Simulation summary

Within r2SCAN+rVV10, a free-standing (001) film of 6 cation layers cut from polar orthorhombic (Pca21) Hf0.5Zr0.5O2 (polar axis c, Hf and Zr in alternate planes, with 1 NH3 taken up on each face per 26 Å² cell, faces named by its polarization as cut) (remark: not checked against measurements; the film left that phase as it relaxed, and what it became depends on the search; sensitive to the arrangement of H; the k-mesh can miss a band edge) is found to have an ionization potential E_vac − E_VBM at the positively polarized surface of 5.42 eV, an IP on the negative side of the polarization of 5.40 eV, an EA of the positively polarized surface of 1.52 eV, an Eea (negatively polarised face) of 1.50 eV and a calculated band gap (counting any surface states) of 3.9 eV.
Within one-shot HSE06 on r2SCAN+rVV10 orbitals and geometries, a vacuum-separated HfO₂ (100) slab containing 4 cation planes and constructed from the antipolar orthorhombic structure (space group Pbca) (indexed with a = 10.0 Å, b = 5.2 Å, c = 5.0 Å, no adsorbates) (remark: not checked against measurements; it may have no barrier to the lower form; only metastable; the k-mesh can miss a band edge) is found to have an ionization energy averaged over both surfaces of 8.20 eV, an electron affinity E_vac − EC (avg. of both sides) of 2.71 eV and a calculated band gap (counting any surface states) of 5.5 eV.
Within r2SCAN+rVV10, a free-standing ZrO₂ slab (parent phase: tetragonal P42/nmc, orientation: (112), cation layers: 8) (indexed with a = 3.6 Å, b = 3.6 Å, c = 5.2 Å, no adsorbates) (remark: not checked against measurements; it may have no barrier to the lower form; only metastable; the k-mesh can miss a band edge) is found to have an ionization energy averaged over both surfaces of 5.57 eV, an electron affinity E_vac − EC (avg. of both sides) of 1.62 eV and a calculated band gap (counting any surface states) of 4.0 eV.